DFT-HSE06 gives S on C's site next to a vacancy of C in 4H-SiC (P63mc) (on the hexagonal site of C and the quasi-cubic site of C, net spin 1 μB at charge +3 and 0 μB at charge +2) (remark: the pair isn't bound at some charges; such values missed their lab check) a lattice relaxation energy in charge state +3, starting from the relaxed structure of charge state +2 of 0.57 eV, a HR factor, q = +3, starting at the q = +2 geometry of 12, an effective vibrational energy ħΩ of the charge +3 state along the +3/+2 configuration coordinate of 42 meV, a lattice relaxation energy in charge state +2, starting from the relaxed structure of charge state +3 of 0.58 eV, a HR factor, q = +2, starting at the q = +3 geometry of 12 and an effective vibrational energy ħΩ of the charge +2 state along the +3/+2 configuration coordinate of 44 meV.
DD-r²SCAN gives a vacant N site next to B substituting for Al (Va_N–B_Al) in wurtzite AlN (P6₃mc, #186) (N↑ − N↓ equivalent to 1 μB at q = -2 and 0 μB at q = -3, higher-lying local minimum at q = -2) (remark: it has rearranged away from the named sites; one charge is never the lowest (negative U); the same atoms are lower as another defect; such values missed their lab check) a lattice relaxation energy in charge state -2, starting from the relaxed structure of charge state -3 of 0.96 eV, a HR factor, q = -2, starting at the q = -3 geometry of 20, an effective vibrational energy ħΩ of the charge -2 state along the -2/-3 configuration coordinate of 42 meV, a lattice relaxation energy in charge state -3, starting from the relaxed structure of charge state -2 of 0.97 eV, a HR factor, q = -3, starting at the q = -2 geometry of 19 and an effective vibrational energy ħΩ of the charge -3 state along the -2/-3 configuration coordinate of 45 meV.